First-principles data

C$_{6}$H$_{17}$BClN (No. 4) | r2SCAN+rVV10 shifted to the HSE06 gap | long-wavelength refractive index: 1.61 | electronic contribution to the dielectric constant: 2.59 | index of refraction n for 589 nm light: 1.62 | birefringence in the long-wavelength limit: 0.037 | birefringence Δn at 589 nm: 0.039 | Abbe number: 68
CaMg2SnCl8 (P2/m) | r2SCAN+rVV10 shifted to the HSE06 gap | long-wavelength refractive index: 1.86 | electronic contribution to the dielectric constant: 3.45 | index of refraction n for 589 nm light: 1.91 | birefringence in the long-wavelength limit: 0.018 | birefringence Δn at 589 nm: 0.021 | Abbe number: 24
CsCu2Br3 (Cmcm) | r2SCAN+rVV10 shifted to the HSE06 gap | long-wavelength refractive index: 1.91 | electronic contribution to the dielectric constant: 3.64 | index of refraction n for 589 nm light: 1.96 | birefringence in the long-wavelength limit: 0.014 | birefringence Δn at 589 nm: 0.011 | Abbe number: 25
Li2PaF7 (C2/c) | r2SCAN shifted to the HSE06 gap+SOC | long-wavelength refractive index: 1.57 | electronic contribution to the dielectric constant: 2.47 | index of refraction n for 589 nm light: 1.59 | birefringence in the long-wavelength limit: 0.013 | birefringence Δn at 589 nm: 0.014 | Abbe number: 53